{"formula": "tetragonal CsSnI₂Cl", "sg": "P4/mmm, #123", "xc": "r2SCAN", "remark": "doubtful: the cell and its end members may not have kept one structure", "energy of mixing ΔE_mix (reference states: CsSnI₃ and CsSnCl₃, both in space group Pm-3m) [meV/atom]": 7.141}
{"formula": "CsSnICl2", "sg": "P4/mmm", "xc": "HSE06", "remark": "doubtful: it includes the strain energy of another functional's geometry", "energy of mixing ΔE_mix (reference states: CsSnI₃ and CsSnCl₃, both in space group Pm-3m) [meV/atom]": 10.98}